thermal ALD of NiSi on Ni/Si-terminated NiSi(111) from NiCl2, then Si2H6, doses: 10 Pa for 2 s then 100 Pa for 10 s, with 5 s purges / a mean-field microkinetic model on optB88-vdW//rev-vdW-DF2 (worse than guessing on published processes) (remark: this model missed its lab check; growth from the precursor alone may be false; some by-products' volatility is assumed; unlimited, CVD-like growth from an endless supply of gas, off the film's composition, with solid NiCl2 favoured; the amount may depend on the film's assumed reach) / net areal density of Ni atoms added per cycle at 300 °C 31 atoms/nm² / net areal density of Si atoms added per cycle at 300 °C 62 atoms/nm²
thermal ALD of Ni2Si on Ni-terminated δ-Ni2Si(100) (axes b < a < c) from NiCp2, then SiH4, doses: 10 Pa for 2 s then 100 Pa for 10 s, with 5 s purges / a mean-field microkinetic model on rev-vdW-DF2 (worse than guessing on published processes) (remark: this model missed its lab check; the model has no sink for the precursor's carbon, so any that stays limits growth; saturation is unsure, as dense layers rebuild the surface; no growth of Ni2Si, with solid SiC favoured; that may be false, as this functional puts deposition too far uphill) / net areal density of Ni atoms added per cycle at 100 °C 0.00 atoms/nm² / net areal density of Si atoms added per cycle at 100 °C 0.00 atoms/nm²
thermally driven ALD of NiSi2 on (111)-oriented, Si-terminated NiSi2 with the pulse sequence Ni(MeNC(Me)NMe)2 → SiH3Cl, doses: 10 Pa for 2 s then 100 Pa for 10 s, with 5 s purges, Me-amd: N,N'-dimethylacetamidinate / a mean-field microkinetic model on optB88-vdW//rev-vdW-DF2 (worse than guessing on published processes) (remark: this model missed its lab check; growth from the precursor alone may be false; the precursor already loosens a ligand as it lands; the model has no sink for the precursor's carbon, so any that stays limits growth; saturation is unsure, as dense layers rebuild the surface; self-limited growth, off the film's composition, with solid C favoured) / net areal density of Ni atoms added per cycle at 300 °C 2.9 atoms/nm² / net areal density of Si atoms added per cycle at 300 °C 1.4 atoms/nm²